PBEsol at r²SCAN's lattice predicts that Cl substituting for Te next to Ag substituting for Cd in zinc-blende CdTe (0 charge state, C_3v configuration) has a ⟨d(Cl–Cd)⟩ (defect Cl, 3 neighbors, 64-site cell, 1 k-point) of 2.757 Å.